Calculated properties

Formula; Functional; Interfacial energy [J/m²]
Cu/N-terminated diamond(111) contact; r²SCAN; 4.59
PtSn/GaN(0001) contact; r²SCAN; 1.75
YTe/4H-SiC(000-1) contact; r²SCAN; 1.46
TaV2/GaP(110) contact; r²SCAN; 0.04